DFT results

decomposition of adsorbed Ru(CH2CHCHCH2)(CO)3 to adsorbed Ru(CH2CHCHCH2)(CO)2 and adsorbed CO on Ru(0001) with 10.1 preadsorbed O atoms per nm², slab area 1.59 × 10⁻¹⁴ cm² per cell / rev-vdW-DF2 (remark: this method missed its lab check on clean surfaces' barriers; the barrier may be too high, as the path starts above the reactants' lowest state; the saddle has no imaginary mode on a rigid slab) / apparent activation energy relative to the gas-phase reactant -1.10 eV